WMoS2Se2 [P3m1], +3% biaxial strain in the (0001) plane, other dimensions held / PBE+D3(BJ) / mean nearest-neighbor separation 2.471 Å / min. W–1NN distance 2.435 Å / longest W bond length in the first coordination shell 2.550 Å
intermetallic Pt2In3Al [Cmmm, no. 65], -4.5% biaxial strain in the (001) plane, other dimensions held / PBEsol / density of states within about 0.4 eV of the Fermi energy 0.355 states/eV per atom / average in-plane stress (σ_xx + σ_yy)/2 (tensile > 0) -14.64 GPa